Computed values

Formula, Space group, Theory, Mean linear thermal expansion at 300 K in the full quasi-harmonic approximation by r2SCAN [10⁻⁶/K], "Share of the positive part of the expansion at 300 K that modes with a negative Grüneisen parameter cancel, by r2SCAN [%]", experimental value
CaMg15O16, Cmmm, r²SCAN, 11.8, 0.00, -
anatase-type ZrO2, I41/amd, r²SCAN, 1.9, 50, "ZrO2 (monoclinic, P21/c): linear thermal expansion coefficient 7.56 10⁻⁶/K"